First-principles data

According to PBEsol+D3, an atomically thin sheet of 4H-tin disulfide (N = 4 layers) (remark: doubtful) has a conduction band minimum below the vacuum level of 5.39 eV. In the lab, SnS2 (P-3m1) shows an electron affinity of 4.16 eV (single crystal, 300 K, slight surface contamination, possible band bending, XPS and IPES).
At the SevenNet-l3i5 (machine-learned potential) level, ordered Cd0.5Zn0.5Te (space group P3m1) shows a volume of 33.0 A^3/atom.
According to r2SCAN+rVV10, an atomically thin sheet of CdI2 (cadmium iodide) (space group R-3m) (1-layer slab) has a valence band maximum below the vacuum level of 6.61 eV.
At the SevenNet-l3i5 (machine-learned potential) level, Ge substituting for Ga in Al3GaO6 (space group Cm) (1 in 4) shows a ΔE_sub of 2.11 eV.
According to AM05, ordered Zr0.5Ti0.5Re2 (space group P6_3mc) (remark: doubtful: it includes the strain energy of another functional's geometry) has a formation energy from the elements of -0.25 eV per atom.
At the PBEsol level, zinc-blende SiGe (space group F-43m) (remark: doubtful) shows a mixing energy relative to Si and Ge in the Fd-3m structure of 14.89 meV per atom.
According to PBEsol, Al2SiO5 (space group Cmcm) has a formation energy from the elements of -2.98 eV per atom. In experiments on Al2SiO5 (sillimanite, Pnma), the formation enthalpy is -2587.8 kJ/mol (298 K, adjusted within uncertainties for consistency among polymorphs, calorimetry and phase equilibria).
At the PBEsol level, Al2Cu (space group C2/m) shows an electronic DOS in a window of about ±0.2 eV centered on the Fermi energy of 0.285 states/eV per atom.
At the LDA level, the (010) surface of HfTiSi4 (space group Amm2) (7.2 Å film) shows an electron work function of 4.48 eV.
According to LDA, a GaAlO3(11-20) slab (space group R3c) (7.3 Å thick layer) has a surface energy σ of 2.03 J/m^2.
At the PBE level, Fe2CoAu (space group Pmmm) shows a Poisson's ratio (Hill) of 0.357, a polycrystalline P-wave velocity of 4.422 km/s, a polycrystalline shear wave velocity of 2.083 km/s and a Debye temperature from elastic constants of 294.9 K.
At the PBEsol level, a neutral tungsten-on-molybdenum antisite (WMo) in W2MoSi6 (space group C222) (36-atom supercell, elemental reference states) shows a formation energy of 0.61 eV.